First-principles data

When a Zn atom (bonded to 4 O; to 5 O without the defect; 2.27 Å from the defect) at an O vacancy holding one H (charge +1; as H on metal; the missing O was bonded to 1 Ga and 3 Zn; nearest metals Zn at 1.7 Å, Zn at 2.3 Å, Zn at 2.5 Å, Zn at 2.6 Å and Ga at 3.3 Å) in amorphous GaZnO_x (Ga/Zn = 1/2) is calculated with DFT (r2SCAN) (remark: such values missed their lab check; a learned potential made the glass; includes a lasting rearrangement of the glass), the C_Q(⁶⁷Zn) is 16.7 MHz and the EFG tensor asymmetry is 0.43.
When a Zn atom (with a share of the trapped electrons; neighbours O at 1.92, 1.95 and 2.29 Å; nearest metal Zn at 2.43 Å; 2.55 Å from the defect) at interstitial H (charge -1; as a hydroxyl; nearest metals Zn at 2.4 Å, Zn at 2.4 Å, Zn at 2.5 Å, Zn at 2.6 Å and Zn at 2.6 Å) in amorphous InZnO_x (In/Zn = 1/5) is calculated with LAK on r2SCAN geometries (remark: such values missed their lab check; a learned potential made the glass; it may ionize in a larger cell; metals trap two of the electrons, and in HSE06 such forms are almost never as stable as charge +1; includes a lasting rearrangement of the glass), the C_Q(⁶⁷Zn) is 34.4 MHz and the EFG tensor asymmetry is 0.51.
When a Zn atom (bonded to 4 O; 2.27 Å from the defect) at an O vacancy (charge +2; the missing O was bonded to 5 Zn; nearest metals Zn at 2.3 Å, Zn at 2.3 Å, Zn at 2.4 Å, Zn at 2.6 Å and Zn at 2.7 Å) in amorphous GaZnO_x (Ga/Zn = 1/5) is calculated with LAK on r2SCAN geometries (remark: such values missed their lab check; a learned potential made the glass; includes a lasting rearrangement of the glass; the sign means little, as η is near 1), the C_Q(⁶⁷Zn) is 13.9 MHz.
When a Zn atom (bonded to 4 O; 3.26 Å from the defect) at an O vacancy holding one H (charge +1; as H on metal; the missing O was bonded to 2 In and 1 Ga; nearest metals Ga at 1.9 Å, In at 1.9 Å, In at 2.5 Å, Ga at 2.9 Å and Zn at 3.0 Å) in non-crystalline In–Ga–Zn oxide with [In]:[Ga]:[Zn] = 2:3:1 is calculated with HSE06 on r2SCAN geometries (remark: such values missed their lab check; a learned potential made the glass; the sign means little, as η is near 1), the C_Q(⁶⁷Zn) is 5.6 MHz.
We ran HSE06 on r2SCAN geometries on a Zn atom (bonded to 3 O at 1.86 to 1.98 Å) in amorphous InZnO_x (In/Zn = 1/3) (melt-quench model no. 7, without defects) (remark: such values missed their lab check; a learned potential made the glass) and found that its C_Q(⁶⁷Zn) is 45.6 MHz.
When a Zn atom (bonded to 4 O; 3.70 Å from the defect) at an O vacancy holding one H (charge +1; as H on metal; the missing O was bonded to 1 Ga and 2 Zn; nearest metals Ga at 1.8 Å, Zn at 2.1 Å, Zn at 2.8 Å, Zn at 3.2 Å and Zn at 3.3 Å) in non-crystalline In–Ga–Zn oxide with [In]:[Ga]:[Zn] = 1:1:4 is calculated with LAK on r2SCAN geometries (remark: such values missed their lab check; a learned potential made the glass), the C_Q(⁶⁷Zn) is -17.6 MHz.
When a Zn atom (bonded to 4 O at 1.96 to 2.00 Å) (the lower in coupling of 2 such) in amorphous In-Ga-Zn oxide (In:Ga:Zn = 1:4:1) (defect-free, quenched sample 3) is calculated with DFT (r2SCAN) (remark: such values missed their lab check; a learned potential made the glass), the C_Q(⁶⁷Zn) is 17.9 MHz and the EFG tensor asymmetry is 0.88.
When a Zn atom (bonded to 4 O; 3.27 Å from the defect) at an O vacancy (charge 0; the missing O was bonded to 1 In and 2 Zn; nearest metals Zn at 1.6 Å, Zn at 1.6 Å, In at 1.9 Å, Zn at 3.3 Å and Zn at 3.4 Å) in amorphous InZnO_x (In/Zn = 1/2) is calculated with DFT (r2SCAN) (remark: such values missed their lab check; a learned potential made the glass), the C_Q(⁶⁷Zn) is 25.7 MHz and the EFG tensor asymmetry is 0.64.
We ran HSE06 on r2SCAN geometries on a Zn atom (bonded to 4 O; 3.51 Å from the defect) at an O vacancy holding two H (charge 0; as two H on metals; the missing O was bonded to 1 In and 3 Zn; nearest metals Zn at 1.8 Å, In at 1.9 Å, Zn at 2.0 Å, Zn at 3.2 Å and Zn at 3.2 Å) in a-InGaZnO4 at a low density of 4.75 g/cm³ (remark: such values missed their lab check; a learned potential made the glass; includes a lasting rearrangement of the glass; the sign means little, as η is near 1) and found that its C_Q(⁶⁷Zn) is -26.0 MHz.
We ran HSE06 on r2SCAN geometries on a Zn atom (bonded to 4 O; 3.05 Å from the defect) (the lower in coupling of 2 such) at interstitial H (charge +1; as a hydroxyl; nearest metals In at 2.6 Å, In at 2.7 Å, In at 2.8 Å, Zn at 3.0 Å and In at 3.1 Å) in amorphous InZnO_x (In/Zn = 1/1) (remark: such values missed their lab check; a learned potential made the glass) and found that its C_Q(⁶⁷Zn) is -29.3 MHz.
When a Zn atom (bonded to 4 O; 2.22 Å from the defect) at interstitial H (charge +1; as a hydroxyl; nearest metals Zn at 2.2 Å, Zn at 2.4 Å, Zn at 2.4 Å, Zn at 2.5 Å and Zn at 3.2 Å) in non-crystalline In–Ga–Zn oxide with [In]:[Ga]:[Zn] = 2:1:3 is calculated with LAK on r2SCAN geometries (remark: such values missed their lab check; a learned potential made the glass; includes a lasting rearrangement of the glass), the C_Q(⁶⁷Zn) is 33.3 MHz.
When a Zn atom (bonded to 4 O; 2.48 Å from the defect) at two interstitial H from a split H2 (charge 0; as one H on metal and a hydroxyl; the metals nearest to either H are Zn at 1.6 Å, Zn at 1.9 Å, Ga at 2.3 Å, Zn at 2.5 Å and In at 2.7 Å) in non-crystalline In–Ga–Zn oxide with [In]:[Ga]:[Zn] = 3:1:2 is calculated with DFT (r2SCAN) (remark: such values missed their lab check; a learned potential made the glass; includes a lasting rearrangement of the glass; the sign means little, as η is near 1), the C_Q(⁶⁷Zn) is -25.4 MHz and the EFG tensor asymmetry is 0.95.
We ran DFT (r2SCAN) on a Zn atom (bonded to 4 O; 3.87 Å from the defect) at an O vacancy holding two H (charge +2; as one H on metal and a hydroxyl; the missing O was bonded to 3 In and 1 Zn; nearest metals Zn at 1.9 Å, In at 2.1 Å, In at 2.2 Å, Ga at 3.7 Å and In at 3.8 Å) in non-crystalline In–Ga–Zn oxide with [In]:[Ga]:[Zn] = 2:1:2 (remark: such values missed their lab check; a learned potential made the glass; the sign means little, as η is near 1) and found that its C_Q(⁶⁷Zn) is -21.0 MHz and its EFG tensor asymmetry is 0.97.
When a Zn atom (bonded to 3 O; to 4 O without the defect; 2.49 Å from the defect) at an O vacancy (charge 0; the missing O was bonded to 3 In and 1 Zn; nearest metals In at 1.9 Å, In at 2.2 Å, Zn at 2.5 Å, In at 2.6 Å and Ga at 3.2 Å) in non-crystalline In–Ga–Zn oxide with [In]:[Ga]:[Zn] = 4:1:1 is calculated with LAK on r2SCAN geometries (remark: such values missed their lab check; a learned potential made the glass), the C_Q(⁶⁷Zn) is 54.6 MHz.
We ran HSE06 on r2SCAN geometries on a Zn atom (bonded to 4 O; 2.70 Å from the defect) at interstitial H (charge -1; as H on metal; nearest metals In at 1.9 Å, In at 2.0 Å, Zn at 2.7 Å, Ga at 2.9 Å and In at 3.4 Å) in amorphous In-Ga-Zn oxide (In:Ga:Zn = 3:1:1) (remark: such values missed their lab check; a learned potential made the glass; usually not the lowest form at this charge) and found that its C_Q(⁶⁷Zn) is 26.9 MHz.
When a Zn atom (bonded to 4 O; 2.97 Å from the defect) at interstitial H (charge -1; as a hydroxyl; nearest metals Zn at 2.2 Å, Zn at 2.4 Å, Ga at 2.4 Å, Zn at 2.7 Å and Zn at 2.8 Å) in non-crystalline In–Ga–Zn oxide with [In]:[Ga]:[Zn] = 1:3:6 is calculated with DFT (r2SCAN) (remark: such values missed their lab check; a learned potential made the glass; metals trap two of the electrons, and in HSE06 such forms are almost never as stable as charge +1; includes a lasting rearrangement of the glass), the C_Q(⁶⁷Zn) is 28.3 MHz and the EFG tensor asymmetry is 0.17.
When a Zn atom (bonded to 5 O; to 4 O without the defect; 2.50 Å from the defect) at interstitial H (charge -1; as a hydroxyl; nearest metals Zn at 2.5 Å, Zn at 2.7 Å, In at 2.7 Å, In at 3.0 Å and In at 3.0 Å) in amorphous InZnO_x (In/Zn = 2/1) is calculated with HSE06 on r2SCAN geometries (remark: such values missed their lab check; a learned potential made the glass; the structure isn't a minimum in HSE06; it may ionize in a larger cell; metals trap two of the electrons, and in HSE06 such forms are almost never as stable as charge +1; includes a lasting rearrangement of the glass), the C_Q(⁶⁷Zn) is 22.0 MHz.
We ran DFT (r2SCAN) on a Zn atom (with a share of the trapped electrons; neighbours O at 2.00, 2.08 and 2.18 Å; nearest metal Ga at 2.51 Å; 2.6 Å from the defect) at interstitial H (charge -1; as a hydroxyl; nearest metals Ga at 2.4 Å, Ga at 2.6 Å, Zn at 2.6 Å, Ga at 2.7 Å and Zn at 2.9 Å) in amorphous GaZnO_x (Ga/Zn = 5/1) (remark: such values missed their lab check; a learned potential made the glass; metals trap two of the electrons; includes a lasting rearrangement of the glass) and found that its C_Q(⁶⁷Zn) is -22.4 MHz and its EFG tensor asymmetry is 0.79.
We ran DFT (r2SCAN) on a Zn atom (bonded to 4 O at 1.88 to 2.11 Å) in amorphous GaZnO_x (Ga/Zn = 1/1) (melt-quench model no. 5, without defects) (remark: such values missed their lab check; a learned potential made the glass) and found that its C_Q(⁶⁷Zn) is 22.1 MHz and its EFG tensor asymmetry is 0.75.
When a Zn atom (bonded to 3 O and 1 H; to 5 O without the defect; 1.82 Å from the defect) at an O vacancy with one H 2.2 Å away (charge -1; as H on metal; the missing O was bonded to 1 In, 1 Ga and 2 Zn; the metals nearest to the vacant site are Zn at 1.4 Å, Ga at 1.5 Å, Zn at 2.0 Å, In at 2.4 Å and Zn at 3.4 Å) in non-crystalline In–Ga–Zn oxide with [In]:[Ga]:[Zn] = 4:2:3 is calculated with LAK on r2SCAN geometries (remark: such values missed their lab check; a learned potential made the glass; it may ionize in a larger cell; metals trap two of the electrons, and in HSE06 such forms are almost never as stable as charge +1; the sign means little, as η is near 1), the C_Q(⁶⁷Zn) is 15.2 MHz.
When a Zn atom (bonded to 5 O; to 4 O without the defect; 2.77 Å from the defect) at interstitial H (charge -1; as a hydroxyl; nearest metals Ga at 2.3 Å, Zn at 2.4 Å, In at 2.7 Å, Zn at 2.8 Å and In at 2.9 Å) in non-crystalline In–Ga–Zn oxide with [In]:[Ga]:[Zn] = 5:1:3 is calculated with HSE06 on r2SCAN geometries (remark: such values missed their lab check; a learned potential made the glass; it may ionize in a larger cell; metals trap two of the electrons, and in HSE06 such forms are almost never as stable as charge +1; includes a lasting rearrangement of the glass), the C_Q(⁶⁷Zn) is 27.9 MHz.
When a Zn atom (bonded to 4 O at 1.90 to 2.20 Å) in amorphous In-Ga-Zn oxide (In:Ga:Zn = 1:1:2) (defect-free, quenched sample 8) is calculated with HSE06 on r2SCAN geometries (remark: such values missed their lab check; a learned potential made the glass; the sign means little, as η is near 1), the C_Q(⁶⁷Zn) is 29.0 MHz.
When a Zn atom (bonded to 4 O and 1 H; to 5 O without the defect; 1.82 Å from the defect) at an O vacancy holding two H (charge 0; as two H on metals; the missing O was bonded to 2 Ga and 1 Zn; nearest metals Ga at 1.7 Å, Ga at 1.9 Å, Zn at 2.0 Å, Zn at 3.0 Å and Ga at 3.1 Å) in amorphous Ga-Zn oxide (Ga:Zn = 2:1) is calculated with HSE06 on r2SCAN geometries (remark: such values missed their lab check; a learned potential made the glass), the C_Q(⁶⁷Zn) is 27.0 MHz.